DFT results

* bare Si(100), with buckled dimers (p(2×2)), reaction B2H6 → B2H5* + H*, 1.18 nm² cell: rev-vdW-DF2//r2SCAN+rVV10 (remark: r2SCAN+rVV10 missed its lab check on barriers; a lower path may exist; other bonds change too) activation barrier (from the adsorbed state) 0.05 eV, transition-state energy (relative to the separated reactants) -0.34 eV, largest barrier from a minimum on the path itself 0.52 eV
* dehydrated amorphous SiO2 with 1.4 free OH groups per nm² and strained, exposed Si atoms, reaction SiMe3(NMe2) → SiMe3* + NMe2* (opening one of the surface's Si-O bonds; SiMe3(NMe2) = (dimethylamino)trimethylsilane), cell footprint 1.45 nm²: ωB97M-V//r2SCAN+rVV10 (remark: r2SCAN+rVV10 missed its lab check on barriers; a lower path may exist; an unconfirmed saddle; one patch of a glass that a learned potential made; the slab has a lower form) activation barrier (from the adsorbed state) 0.89 eV, transition-state energy (relative to the separated reactants) -1.04 eV